Calculated properties

DFT (PBEsol) gives Hg$_2$SSe (010) (Cm, #8) (4.3 Å film) an average nearest-neighbor distance ⟨d$_{NN}$⟩ of 2.478 angstrom, a distance between the top and bottom atomic planes of the slab of 2.909 angstrom and a minimum distance between any two atoms of 2.434 angstrom.